## cubic YAgSb (space group F-43m, #216)
r²SCAN+rVV10 results
V/N: 25.1 Å³ per atom

## cubic lithium chloride (space group Fm-3m, #225), temperature: 300
Boltzmann equation in PET-MAD, on a structure that the potential relaxed and DFT didn't results
avg. phonon linewidth/frequency (300 K, BTE, ML potential): 18.50 %

## zircon-type lutetium orthoarsenate, gap: HSE06, wavelength: 355, thickness: 500
r²SCAN with independent particles and HSE06's gap, where absorption reaches 1 per μm results
absorption onset (α = 1 μm⁻¹): 6.29 eV

## tetragonal Hf3GeO8 (space group I-42m, #121)
r²SCAN results
ε∞: 4.52
lowest zone-center optical phonon frequency: 89 1/cm
maximum zone-center phonon frequency with LO-TO splitting: 795 1/cm
average polar-mode frequency ⟨ω⟩: 168 1/cm

## tetragonal Mn3Ni7Ge2 (space group I4/mmm, #139)
r²SCAN, with independent particles results
k (film, λ = 193 nm): 1.78
index of refraction of the film at 193 nm: 1.50
thickness for OD 3 at 193 nm: 61 nm

## Sr2Rh3Ga (space group R-3m), wavelength: 1000, thickness: 10
r²SCAN results
plasma energy (minimum over polarisation directions): 3.66 eV
intermediate principal plasma energy normalized to the largest: 0.86
reflectivity R(λ = 1000 nm): 62 %
plasmonic quality factor −ε1/ε2 at 1000 nm: 0.17
CIELAB lightness: 81
color coordinate a*: -3

## rhombohedral Mg2InSbO6 (space group R3, #146)
HSE results
ΔEf: -2.06 eV per atom

## monoclinic Pd3AgBi(011) slab (space group P21/m, #11)
GGA-PBEsol results
surface energy σ: 1.18 J/m²

## hexagonal Zr2TiN (space group P63/mmc, #194)
r²SCAN results
transport spin polarisation Pt (negative for minority spin): 0.00 %
minimum plasma frequency over all directions: 3.07 eV
plasma frequency maximized over polarization directions: 3.36 eV
bulk resistivity times mean free path, ρ0λ: 15.5 10⁻¹⁶ Ω m²
(ρλ)_min (best transport axis): 14.7 10⁻¹⁶ Ω m²
ρλ along the worst axis: 17.5 10⁻¹⁶ Ω m²

## orthorhombic Nb3BeC (space group Cmcm, #63)
r²SCAN results
theoretical Eg: 0.00 eV

## TmRu2 (space group P63/mmc)
anisotropic Eliashberg theory in r²SCAN results
Tc within anisotropic Migdal-Eliashberg theory at the r2SCAN level: 8.7 K

## In3Se2 (space group R-3m)
rev-vdW-DF2 results
net magnetic moment μ: 0.00 μB per atom

## MgHfN2 (space group I41/amd)
Boltzmann equation in r²SCAN results
mean phonon Γ/ω (r2SCAN, 300 K): 1.6 %

## orthorhombic Cu2CdSiS4 (space group Pmn21, #31)
DD-RSH-CAM with spin-orbit coupling results
theoretical Eg: 3.00 eV
observed: band gap 2.45 eV (wurtz-stannite, 300 K, indirect)

## tetragonal CdZnGe2P4 (space group I-4, #82)
r²SCAN+rVV10 results
highest AO figure of merit for longitudinal acoustic waves: 44.21 10⁻¹⁵ s³/kg
Brillouin figure (n⁷p²/ρv)_max: 186.2 10⁻⁹ m² s/kg
orientation-averaged dn/dp: -11.57 10⁻³ per GPa
highest photoelastic stress coefficient: 32.2 per TPa

## matlockite (lead chloride fluoride) (space group P4/nmm, #129)
r²SCAN results
G: 21 GPa
Young's modulus of elasticity: 56 GPa

## tetragonal AgZn2GaS4 (space group I-42m, #121)
r²SCAN+rVV10 results
mass density: 4.48 g/cm³
E_compound − E_competing phases: 9 meV per atom
E_coh: 3.52 eV per atom

## cubic MnNi2As(111) slab (space group Fm-3m, #225)
r²SCAN results
WF: 4.32 eV

## SrAu2Sb2 (space group P21/m), (11-2) surface
r²SCAN+rVV10 results
surface energy σ: 0.60 J/m²

## tetragonal BaSr3Bi2O(107) slab (space group I4mm, #107)
r²SCAN+rVV10 results
remark: may be polar
surface energy σ: 0.79 J/m²

## rhombohedral RbLaO2 (space group R-3m, #166)
r²SCANh results
ΔEf: -2.84 eV per atom

## ZrCuSiAs-type LaMnAsO (space group P4/nmm)
harmonic phonons (r²SCAN, with PBEsol+U's Born charges) results
lowest zone-center optical phonon frequency from r2SCAN (imaginary modes shown as negative): 62 1/cm
highest q = 0 phonon frequency from the analytic part of the r2SCAN dynamical matrix: 427 1/cm
lowest cell-doubling phonon frequency (r2SCAN, negative if imaginary): 38 1/cm
max. imag. phonon freq. (r2SCAN, listed as negative, 0 if none): 0 1/cm
highest r2SCAN phonon frequency: 523 1/cm
average phonon frequency (r2SCAN): 206 1/cm

## Pt2InTe3 (space group P-3m1)
r²SCAN+rVV10 results
mass density: 9.87 g/cm³
E_compound − E_competing phases: -2 meV per atom
E_coh: 4.18 eV per atom
electronic DOS g(EF): 0.26 per eV per atom

## rhodochrosite (MnCO3) (space group R-3c), temperature: 300
Boltzmann equation in r²SCAN+U results
mean relative phonon linewidth at 300 K (BTE, r2SCAN+U): 1.73 %
relative contribution of phonon coherences to the lattice thermal conductivity at 300 K (BTE, r2SCAN+U): 5.81 %